According to r2SCAN, Cu<sub>3</sub>PtSr<sub>4</sub> (space group Pmm2, No. 25) has a volume of 27.7 Å³/atom.